Simulation summary

We ran HSE06 on a neutral Sc vacancy in Mg2Sc6C (Fm-3m) (36-atom cell) and found that its mean density of states in a window of roughly ±0.4 eV centred on EF is 0.670 states/eV per atom. We ran PBEsol on Ag5CuSn2 (Fmm2, orthorhombic) and found that its mean density of states in a window of roughly ±0.4 eV centred on EF is 0.268 states/eV per atom. When Pb substituting for Ga (4-fold site) in Y2Pt4Ga3Si (C222) (1 in 9) is calculated with WC, the mean density of states in a window of roughly ±0.4 eV centred on EF is 0.462 states/eV per atom. When a neutral Ni-on-Zr antisite in ZrNi3Ge2Si2 (Pm) (32-atom cell) is calculated with LDA, the mean density of states in a window of roughly ±0.4 eV centred on EF is 0.496 states/eV per atom.